Pb4MgS5 (space group R-3m), at 0.5 GPa
functional: HISS
calculated energy band gap: 0.88 eV

Ba2Sb (space group I4/mmm), -1.5% axial strain along [110] at fixed cross-section
functional: optB88-vdW
calculated energy band gap: 0.00 eV